First-principles data

We ran HISS on a Mg2Sc6N(111) slab [Fm-3m, no. 225] (15.7 Å film) and found that its theoretical energy gap is 0.00 eV. When Fe2Bi3SbF16 [Cm, no. 8] is calculated with DFT-PBEsol (remark: doubtful: the gap is so narrow that the bands may be crossed or inverted), the theoretical energy gap is 0.05 eV. We ran HISS on a Ta4CoSi(101) slab [P4/mcc, no. 124] (3.9 Å film) and found that its theoretical energy gap is 0.00 eV. When a ScHfRuCo(110) slab [F-43m, no. 216] (6.7 Å film) is calculated with r2SCAN+rVV10, the theoretical energy gap is 0.00 eV. We ran DFT (r2SCAN) on an ordered Ba0.8Sr0.2Au(110) slab [P4/mmm, no. 123] (5.5 Å film) and found that its theoretical energy gap is 0.00 eV. When a Ga5P2As2Sb(100) slab [C2, no. 5] (4.5 Å film) is calculated with HISS, the theoretical energy gap is 0.00 eV. We ran HSE12s+SOC on Nb2CoRh [C2/m, no. 12] and found that its theoretical energy gap is 0.00 eV. We ran HSEsol+SOC on a VNiGa(11-20) slab [P63/mmc, no. 194] (8.2 Å film) and found that its theoretical energy gap is 0.00 eV. When Sc3InCr2O12 [Amm2, no. 38] is calculated with DFT-PBEsol, the theoretical energy gap is 1.98 eV. We ran DD-PBE0 on WTeO6 [R-3] and found that its theoretical energy gap is 3.44 eV. We ran DFT-PBEsol on a NaBaHgBi(110) slab [F-43m, no. 216] (14.1 Å film) and found that its theoretical energy gap is 0.47 eV. When the (010) surface of Sn5S6 [C2/m] (11.2 Å film) is calculated with HISS, the theoretical energy gap is 1.33 eV. When a Nb2Mo3(110) slab [P4/mmm, no. 123] (6.7 Å film) is calculated with hybrid DFT (HSE06), the theoretical energy gap is 0.00 eV. We ran PBEsol+D3 on Cd5HgS3Te3 [Cm, no. 8] and found that its theoretical energy gap is 0.17 eV. When a CsRbSb2S4(100) slab [C2, no. 5] (15.8 Å film) is calculated with HSEsol, the theoretical energy gap is 2.61 eV. When Rb2CdCl2Br2 [I4/mmm, no. 139] is calculated with HSEsol, the theoretical energy gap is 3.92 eV. We ran HISS on ordered InTe0.75S0.25 [Fmm2, no. 42] and found that its theoretical energy gap is 0.45 eV. When RbNaZnS2 [C2/c, no. 15] is calculated with B3PW91, the theoretical energy gap is 3.80 eV. When actinium oxybromide [P4/nmm, no. 129] is calculated with HSE12, the theoretical energy gap is 5.92 eV. We ran hybrid DFT (HSE06) on YbAuIn [P-62m] and found that its theoretical energy gap is 0.00 eV. When a Ba8Ca(100) slab [I4/mmm, no. 139] (19.1 Å film) is calculated with hybrid DFT (HSE06), the theoretical energy gap is 0.00 eV. We ran hybrid DFT (HSE06) on an InAl4P2As3(010) slab [Cm, no. 8] (8.0 Å film) and found that its theoretical energy gap is 1.95 eV. We ran hybrid DFT (HSE06) on an Au4Al(100) slab [I4/m, no. 87] (10.8 Å film) and found that its theoretical energy gap is 0.00 eV. As measured, bulk Au4Al (P213) has a band gap of 0 eV (a metal, no gap). When a ZrRhAs(010) slab [Pnma, no. 62] (5.9 Å film) is calculated with hybrid DFT (HSE06), the theoretical energy gap is 0.00 eV. When a BaNi2Si(11-20) slab [R-3m, no. 166] (12.0 Å film) is calculated with HISS, the theoretical energy gap is 0.00 eV. When RhClI2 [C2/m] is calculated with PBEsol+DMFT, the theoretical energy gap is 1.31 eV. When Nb2VMo [F-43m, no. 216] is calculated with vdW-DF3-opt1, the theoretical energy gap is 0.00 eV. When LaY2In3Se6 [C2/m, no. 12] is calculated with hybrid DFT (HSE06), the theoretical energy gap is 1.46 eV. When Pt3AgAuCu2 [P1, no. 1] is calculated with DFT (r2SCAN), the theoretical energy gap is 0.00 eV. When LaNi2SbC [Cmcm] is calculated with hybrid DFT (HSE06), the theoretical energy gap is 0.00 eV. We ran hybrid DFT (HSE06) on a (001) film of BaCaSn (about 10 Å thick) and found that its theoretical energy gap is 0.63 eV. When an ordered AlP0.5Sb0.5(110) slab [I-42d, no. 122] (10.3 Å film) is calculated with DFT (r2SCAN), the theoretical energy gap is 1.03 eV.